Simulation summary

According to r²SCAN+rVV10, bis(ethylbenzene)molybdenum adsorbed on a full inhibitor layer of butanethiol (bound by BuSH → C4H9* + S* + ½ H2; 2.7 per nm²) on bare W(110) (1.48 nm² cell) has a nearest molecule-to-inhibitor H-H distance of 1.99 Å, a precursor Mo height above the top non-hydrogen atom of the undisturbed layer of 1.8 Å and a q_Bader of the adsorbed molecule of 0.15 e.